First-principles data

[PBEsol] As3 Cu2 In8 Li2 P1 S8 (space group Pm): enthalpy of mixing ΔH_mix from the Pmn21 end members LiCuIn4As2S4 and LiCuIn4P2S4 = 0.159 meV per atom